Calculated properties

We ran r2SCAN + harmonic transition-state theory on near-interface O vacancy in Al2O3/Al0.25Ga0.75N(0001) (4.8 Å into the amorphous Al2O3 from interface 1, the Ga face, (0001), of Al0.25Ga0.75N against Al2O3, total charge +2, reaction: H in the O vacancy + H on a nearby anion → the vacancy + H2) (remark: one path at one site in one model; only H's modes are counted, with one too many at the saddle; no tunnelling; not checked against measurements) and found that its kinetic isotope effect on the forward rate, hydrogen over deuterium (at 125 °C) is 2.8, its kinetic isotope effect on the forward rate, hydrogen over deuterium (at 400 °C) is 1.7, its kinetic isotope effect on the reverse rate, hydrogen over deuterium (at 125 °C) is 1.7 and its kinetic isotope effect on the reverse rate, hydrogen over deuterium (at 400 °C) is 1.5.